Within SCAN, Ni$_{2}$CuAl$_{3}$ [Pm, no. 6] is found to have a DOS near E$_{F}$ (about ±0.2 eV) of 0.401 states/eV per atom.